Simulation summary

crystal; theory; interfacial energy [J/m2]
film of ErSb on CdTe(001); DFT-r2SCAN; -0.0839